Calculated properties

Ti6PdAu [No. 200] by MS-PBEl → N(E) within ~0.4 eV of EF 1.168 states/eV per atom
Sr6ZnIn [No. 12], neutral strontium vacancy (V(Sr)) (12-fold site), supercell of 32 atoms by DFT-r2SCAN (remark: doubtful: the average over energy may be far from the value at the Fermi level itself, and can even change the other way) → N(E) within ~0.4 eV of EF 0.901 states/eV per atom
orthorhombic ZnSiN2, antimony on the nitrogen site (Sb(N)) (site 2 of 2), sublattice concentration 1/16 by DFT-HSE06 → substitutional energy 7.0 eV
YZr2Ga [No. 63] by DFT-PBEsol → Debye temperature from elastic constants 263.4 K
InSbSe3, lead on the indium site (Pb(In)) in a sheet, 25% Pb doping by DFT-HSE06 (remark: doubtful) → work function Φ 5.6 eV
PtPdTe3Se, neutral Se vacancy in a sheet, 24-atom cell by BEEF-vdW → N(E) within ~0.4 eV of EF 0.450 states/eV per atom
NiSbAs [No. 31], (0 1 0) facet, 9.8 Å thick layer by WC → calculated Eg 0.0 eV
ordered Ga0.75Al0.25As [No. 38] by MACE-MPA-0 (machine-learned potential) → average volume per atom 24 Å³/atom